Computed values

According to r2SCAN+U, cubic BaCu<sub>3</sub>Sn<sub>4</sub>O<sub>12</sub> (Im-3) has a magnetic moment of 0.15 Bohr magnetons per atom.
According to r2SCAN+rVV10, CaIn2Se4 (Cccm) has a ΔH<sub>f</sub> of -1.12 eV/atom.
At the r2SCAN+rVV10 level, orthorhombic ZrSn<sub>2</sub>Se<sub>4</sub> (Pbam) shows a calculated bandgap energy of 0.70 eV.
According to DFT (r2SCAN), monoclinic Fe<sub>2</sub>Co<sub>5</sub>Ni<sub>5</sub> (C2/m) has a degree of elongation of the equilibrium particle shape of 1, a flatness of the equilibrium crystal shape of 1.02, a Wulff-averaged surface energy of 2.40 J m⁻², an E<sub>form</sub> (5 nm NP) of 0.171 eV/atom and a Wadell sphericity of the Wulff polyhedron of 0.94.
According to hybrid DFT (HSE06), monoclinic Zn(IO<sub>3</sub>)<sub>2</sub> (P2<sub>1</sub>) has a magnetic moment of 0.00 Bohr magnetons per atom.
At the r2SCAN+rVV10 level, triclinic HfZn<sub>15</sub>Sn<sub>16</sub>Sb<sub>16</sub>P<sub>16</sub> (P1) shows a cell volume per atom of 26.6 A^3/atom.
At the DFT (r2SCAN) level, the (221) surface of L12 ZrIr3 (Pm-3m) shows an electron work function of 4.47 eV.
According to DFT (r2SCAN), a neutral vacant Ta site (Va<sub>Ta</sub>) in tetragonal NaTaN<sub>2</sub> (I-42d) (μ_Ta at the Ta-rich limit) has a formation energy E<sub>f</sub> of 10.18 eV.
As measured, BeSO4 (I-4) has a formation enthalpy of -288.05 kcal/mol (α, 298 K). According to r2SCAN+rVV10, α-BeSO<sub>4</sub> has a ΔH<sub>f</sub> of -2.02 eV/atom.
At the DFT (r2SCAN) level, the (001) face of orthorhombic Y<sub>2</sub>Rh<sub>2</sub>In (Immm) shows a surface energy σ of 1.29 J m⁻².
According to r2SCANh, AgCu15Ga16Te16S16 (P1) has a magnetic moment of 0.00 Bohr magnetons per atom.
At the RPBE level, the (110) face of cubic Ti<sub>2</sub>WIn (Fm-3m) (slab: large) shows a *CO adsorption energy ΔE from RPBE of -2.176 eV.